First-principles data

Formula	Case	Method	Remark	Thermochemical threshold energy at 0 K [eV]
the gas-phase dissociative electron attachment e⁻ + LaCl2(NMe2) → LaCl(NMe2)⁻ + Cl	-	ωB97M-V//ωB97X-D3(BJ)	not checked against measurements	4.59
electron-induced dipolar dissociation of gaseous SiF2I into I⁻ and SiF2⁺	-	PBE0-D3(BJ)//ωB97X-D3(BJ)	not checked against measurements	9.03
dissociative electron capture by gaseous CO(OH)2 to form the HOCO⁻ anion and neutral OH	parent molecule: carbonic acid	ωB97M-V//ωB97X-D3(BJ)	not checked against measurements	3.30
gas-phase dissociative ionization e⁻ + Co(MeCp)H → CoH⁺ + MeCp + 2 e⁻	-	PBE0-D3(BJ)//ωB97X-D3(BJ)	not checked against measurements	11.13
dissociative electron ionisation of an isolated MoF2Cl molecule into MoF2⁺, atomic chlorine and 2 outgoing electrons	-	r²SCAN-D4//ωB97X-D3(BJ)	not checked against measurements	13.10
gas-phase dissociative electron attachment e⁻ + As(NMe2)2 → As(NMe2) + NMe2⁻	-	ωB97M-V//ωB97X-D3(BJ)	not checked against measurements; a ground state's spin is unsure	1.88
the gas-phase dissociative electron attachment e⁻ + CHFI2 → CHFI⁻ + I	-	r²SCAN-D4//ωB97X-D3(BJ)	not checked against measurements	0.53
gas-phase dissociative ionization e⁻ + MoO2Cl(NEtMe) → MoO2Cl + NEtMe⁺ (rearranged) + 2 e⁻	-	B2GP-PLYP-D3(BJ)//ωB97X-D3(BJ)	not checked against measurements	9.07
dissociative electron ionisation of an isolated BrNO molecule into NO⁺, atomic bromine and 2 outgoing electrons	-	r²SCAN-D4//ωB97X-D3(BJ)	not checked against measurements	11.11
gas-phase DEA channel SiCl3(O2CH) + e⁻ → SiCl3 + O2CH⁻	-	PBE0-D3(BJ)//ωB97X-D3(BJ)	not checked against measurements	1.38
electron-impact ion-pair formation from gas-phase HfF4(AsH3) producing HfF4⁻ and AsH3⁺	-	ωB97M-V//ωB97X-D3(BJ)	not checked against measurements	9.64
gas-phase dissociative electron attachment e⁻ + nBuNH2 → CH3CH2CH2CH2NH⁻ + H	parent molecule: butylamine	PBE0-D3(BJ)//ωB97X-D3(BJ)	not checked against measurements	3.57
dissociative attachment process e + NbF2Cl3 → F⁻ + NbFCl3 in the gas phase	-	r²SCAN-D4//ωB97X-D3(BJ)	not checked against measurements	1.71
electron-induced dipolar dissociation of gaseous TeOF into O⁻ and TeF⁺	-	CCSD(T)//ωB97X-D3(BJ)	not checked against measurements	11.66
gas-phase Sb(SH)⁺ production via e⁻ + Sb(SH)2 → Sb(SH)⁺ + SH + 2e⁻	-	ωB97M-V//ωB97X-D3(BJ)	not checked against measurements	10.30
dipolar dissociation (DD) channel e⁻ + Sn(OH)2 → [OH]⁻ + [Sn(OH)]⁺ + e⁻ (gas phase)	-	CCSD(T)//ωB97X-D3(BJ)	not checked against measurements	9.08